Simulation summary

When a Hf-on-Cu substitution in stannite Cu2HgSnSe4 (1 in every 8 substituted) is calculated with r2SCAN, the theoretical widest DOS gap near the Fermi level E_F is 0.244 eV and the theoretical occupied-unoccupied gap is 0.000 eV. When undoped Cu2HgSnSe4 (tetragonal, I-42m) is measured, the band gap is 0.17 eV.
We ran PBEsol on Rb5RaK4Cu2Sb4 [Cm] (dopants on mutually distant sites) (remark: doubtful) and found that its defect pairing energy (negative when pairing is favourable) is 0.386 eV.